Calculated properties

Pd3PtGe (palladium platinum germanide) (space group C2/m); r2SCAN; theoretical band gap 0.00 eV
SrCaAg2Sb2 (strontium calcium silver antimonide) (space group P-3m1); HSE06; theoretical band gap 0.30 eV
FIn3O4 (space group Cc); HSE06; theoretical band gap 2.71 eV
CsPaS3 (cesium protactinium sulfide) (space group Pm-3m); r²SCAN+rVV10; theoretical band gap 1.46 eV
C4H4N6S2 (space group C2/c); HSE06; theoretical band gap 4.72 eV
YZrS3 (space group Pnma); r2SCAN; theoretical band gap 0.00 eV
Cl8CsH2I (space group P-1); HSE06; theoretical band gap 3.04 eV
Li2NiGaO4 (space group P2/m); HSE06; theoretical band gap 1.81 eV